Computed values

[PET-OMat-S (machine-learned potential)] Pd2Ni3GeSi3 (Amm2, No. 38): shear modulus (Hill average) = 37.78 GPa, Young's modulus (Hill average) = 104.8 GPa, Poisson's ratio (Hill average) = 0.387, longitudinal speed of sound in a polycrystal = 5.177 km/s, transverse speed of sound in a polycrystal = 2.227 km/s, elastic Debye temperature = 316.8 K
[MACE-MPA-0 (machine-learned potential)] CaBiS2Br (C2/m, No. 12): shear modulus (Hill average) = 16.13 GPa, Young's modulus (Hill average) = 40.85 GPa, Poisson's ratio (Hill average) = 0.266, longitudinal speed of sound in a polycrystal = 3.308 km/s, transverse speed of sound in a polycrystal = 1.867 km/s, elastic Debye temperature = 203.1 K
[DFT-PBEsol] PtNiRu2 (P4mm, No. 99): shear modulus (Hill average) = 156.4 GPa, Young's modulus (Hill average) = 398.3 GPa, elastic constant C11 = 565.6 GPa, elastic constant C12 = 122.7 GPa, elastic constant C13 = 214.0 GPa, elastic constant C33 = 412.4 GPa
[PET-MAD-S 1.6 (machine-learned potential)] BaPtGa3 (I4mm): shear modulus (Hill average) = 29.52 GPa, Young's modulus (Hill average) = 77.20 GPa, elastic constant C11 = 112.9 GPa, elastic constant C12 = 23.88 GPa, elastic constant C13 = 57.16 GPa, elastic constant C33 = 104.2 GPa
[DFT-PBEsol] Ga2Al2PSb2As (Pmm2, No. 25): shear modulus (Hill average) = 35.67 GPa, Young's modulus (Hill average) = 90.08 GPa, highest zone-centre vibration of the computed cell = 394.2 cm⁻¹, energy of mixing from Ga2Al2PAs3 and Ga2Al2PSb3 in the Pmm2 structure = 26.07 meV/atom, Poisson's ratio (Hill average) = 0.262, Vickers hardness (empirical estimate) = 5.387 GPa
[DFT-PBEsol] SrOs2O6 (P-31m): shear modulus (Hill average) = 35.87 GPa, Young's modulus (Hill average) = 96.09 GPa, elastic constant C11 = 209.9 GPa, elastic constant C12 = 139.3 GPa, elastic constant C13 = 63.16 GPa, elastic constant C33 = 88.48 GPa
[PET-OMat-S (machine-learned potential)] BaPd2Au (R-3m): shear modulus (Hill average) = 20.74 GPa, Young's modulus (Hill average) = 54.71 GPa, elastic constant C11 = 132.7 GPa, elastic constant C12 = 48.80 GPa, elastic constant C13 = 8.02 GPa, elastic constant C33 = 83.96 GPa
[DFT (r2SCAN)] KLaZr2O6 (C2/m): shear modulus (Hill average) = 34.18 GPa, Young's modulus (Hill average) = 90.21 GPa, Poisson's ratio (Hill average) = 0.320, longitudinal speed of sound in a polycrystal = 5.685 km/s, transverse speed of sound in a polycrystal = 2.928 km/s, elastic Debye temperature = 365.7 K
[PET-MAD-S 1.6 (machine-learned potential)] In4S3Se3 (C2, No. 5): shear modulus (Hill average) = 20.02 GPa, Young's modulus (Hill average) = 54.93 GPa, Poisson's ratio (Hill average) = 0.372, longitudinal speed of sound in a polycrystal = 4.228 km/s, transverse speed of sound in a polycrystal = 1.911 km/s, elastic Debye temperature = 222.4 K
[MACE-MPA-0 (machine-learned potential)] YAgAl (P-6m2): shear modulus (Hill average) = 37.39 GPa, Young's modulus (Hill average) = 94.18 GPa, elastic constant C11 = 129.6 GPa, elastic constant C12 = 52.00 GPa, elastic constant C13 = 40.55 GPa, elastic constant C33 = 81.32 GPa
[PET-OMAD-S (machine-learned potential)] Li2SiSe3 (Cmc2_1, No. 36): shear modulus (Hill average) = 12.30 GPa, Young's modulus (Hill average) = 32.62 GPa, highest zone-centre vibration of the computed cell = 467.7 cm⁻¹, Poisson's ratio (Hill average) = 0.326, longitudinal speed of sound in a polycrystal = 3.733 km/s, transverse speed of sound in a polycrystal = 1.898 km/s
[PET-MAD-S 1.6 (machine-learned potential)] VZn2CdGa3 (C2/m): shear modulus (Hill average) = 46.93 GPa, Young's modulus (Hill average) = 119.6 GPa, highest zone-centre vibration of the computed cell = 267.7 cm⁻¹, Poisson's ratio (Hill average) = 0.274, longitudinal speed of sound in a polycrystal = 4.592 km/s, transverse speed of sound in a polycrystal = 2.563 km/s
[HSE06+D3(BJ)] HgInTeI (P3m1, No. 156): shear modulus (Hill average) = 12.97 GPa, Young's modulus (Hill average) = 33.13 GPa, elastic constant C11 = 49.79 GPa, elastic constant C12 = 14.39 GPa, elastic constant C13 = 15.41 GPa, elastic constant C33 = 35.15 GPa
[MACE-MPA-0 (machine-learned potential)] Lu3Sc3In2O (Fmm2, No. 42): shear modulus (Hill average) = 42.16 GPa, Young's modulus (Hill average) = 103.8 GPa, highest zone-centre vibration of the computed cell = 309.0 cm⁻¹, energy of mixing from Sc6In2O and Lu6In2O in the Fm-3m structure = 22.86 meV/atom, Poisson's ratio (Hill average) = 0.231, longitudinal speed of sound in a polycrystal = 3.984 km/s
[MACE-MPA-0 (machine-learned potential)] Hg2Zn2S3Se (Cm): shear modulus (Hill average) = 19.85 GPa, Young's modulus (Hill average) = 53.08 GPa, Poisson's ratio (Hill average) = 0.337, longitudinal speed of sound in a polycrystal = 3.661 km/s, transverse speed of sound in a polycrystal = 1.815 km/s, elastic Debye temperature = 209.2 K
[DFT (r2SCAN)] NaBC (P-6m2, No. 187): shear modulus (Hill average) = 116.9 GPa, Young's modulus (Hill average) = 275.8 GPa, elastic constant C11 = 508.3 GPa, elastic constant C12 = 71.74 GPa, elastic constant C13 = 3.40 GPa, elastic constant C33 = 231.8 GPa